Calculated properties

a-Al<sub>12.9</sub>Hf<sub>11.5</sub>Ta<sub>9.5</sub>O<sub>66.1</sub> by r2SCAN with HSE06's shift (remark: a learned potential made the glass) -> calculated Tauc gap 4.98 eV, refractive index at 633 nm 1.971
a-Si<sub>17.8</sub>B<sub>11</sub>P<sub>5.5</sub>O<sub>65.8</sub> by r2SCAN+rVV10 (remark: a learned potential made the glass) -> density 2.164 g/cm³, Young's modulus 51.0 GPa, mean coordination of the cations 3.73, mean bond length 1.539 Å, formation energy -2.72 eV/atom
a-Si–Zr–Al–O–N (26.8 at.% Si, 8.9 at.% Zr, 4.9 at.% Al, 20.2 at.% O and 39.2 at.% N) by r²SCAN (remark: a learned potential made the glass) -> static dielectric constant 12.1
amorphous Ge22Sb16Ga8Se54 by r2SCAN with HSE06's shift (remark: a learned potential made the glass) -> refractive index at 1550 nm 3.231
a-Al<sub>13.1</sub>In<sub>11</sub>Zn<sub>10.6</sub>Sn<sub>6.1</sub>O<sub>59.1</sub> by r2SCAN+rVV10 (remark: a learned potential made the glass) -> density 5.356 g/cm³, Young's modulus 114 GPa, mean coordination of the cations 4.84, mean bond length 1.995 Å, formation energy -2.19 eV/atom
amorphous Al75B25 oxynitride with 16% N by r2SCAN with HSE06's shift (remark: a learned potential made the glass) -> calculated Tauc gap 5.52 eV, refractive index at 633 nm 1.707
amorphous Zr64Ta36 oxide by r2SCAN+rVV10 (remark: a learned potential made the glass) -> density 6.533 g/cm³, Young's modulus 119 GPa, mean coordination of the cations 6.35, mean bond length 2.083 Å, formation energy -3.42 eV/atom
a-GeTeS (atomic ratio Ge:Te:S = 32:51.7:16.3) by a learned potential -> density 4.774 g/cm³, number density 30.45 atoms/nm³, mean coordination 2.713